We ran TM on InGa$_{2}$AlO$_{6}$ (11$\bar{2}$0) in R$\bar{3}$ (7.8-Å-thick slab) and found that its calculated E$_{g}$^dir is 2.310 eV.
When MgPd$_{3}$Au$_{3}$ (10$\bar{1}$0) in P6$_{3}$/m (12.8-Å-thick slab) is calculated with EAM (force field), the E$_{surf}$ is 1.4 J m-2.